{"formula": "Tb2Pt6Al", "sg": "C2/m", "xc": "r2SCAN+rVV10", "density [g/cm^3]": 15.73, "formation energy ΔE_cp relative to the most competing phases [meV atom⁻¹]": 7, "electronic DOS g(E_F) [per eV per atom]": 0.42}
{"formula": "In2HfS3", "sg": "P21/m", "xc": "r2SCAN+rVV10", "density [g/cm^3]": 5.76, "formation energy ΔE_cp relative to the most competing phases [meV atom⁻¹]": 32, "cohesive energy [eV/atom]": 4.64, "electronic DOS g(E_F) [per eV per atom]": 0.02}
{"formula": "PrTi6Sb7O24", "sg": "P1", "xc": "r2SCAN meta-GGA", "compression modulus [GPa]": 65}
{"formula": "Zr5Sn3C (10-10)", "sg": "P63/mcm", "xc": "r2SCAN meta-GGA", "r2SCAN E_ads(H2, molecular) [eV]": -0.24}